First-principles data

With r2SCAN+U+rVV10, we obtain for Tl₃CrBr₆ in P2₁/c a magnetisation of 0.11 T.